Formula	Symmetry	Functional	Result
Mg2SSe	R3m	PW91	energy relative to the P-4m2 order 2.313 meV/atom
MoWTe4	P-6m2	LDA	mean electron effective mass 0.46 m_e
ZrGeSi2S8	I-4	PBEsol	density of states within about 0.4 eV of the Fermi level 0.379 states/eV per atom
SrTi2HfO6	R32	r2SCAN	density of states within about 0.2 eV of the Fermi level 0.300 states/eV per atom; spin polarisation near the Fermi level 82.95 %; largest spin moment on one atom 0.584 μB